{"compound": "Si(100)-(2×1), with one F on each dimer atom", "system": "recoil ejection of Si from the surface, kick along the outward normal to the Si atom, which has 4 Si-Si bonds to the surface and lies 2.71 Å below the highest atom, 1.18 nm² cell at 0 K, one trajectory after a recoil of 13.61 eV", "method": "r2SCAN molecular dynamics", "force pulling the Si back (at 5.68 fs) [eV/Å]": 5.21, "force pulling the Si back (at 11.96 fs) [eV/Å]": 5.00, "force pulling the Si back (at 17.87 fs) [eV/Å]": 3.66, "force pulling the Si back (at 25.79 fs) [eV/Å]": 3.25, "force pulling the Si back (at 34.72 fs) [eV/Å]": 1.53, "force pulling the Si back (at 44.52 fs) [eV/Å]": 1.40}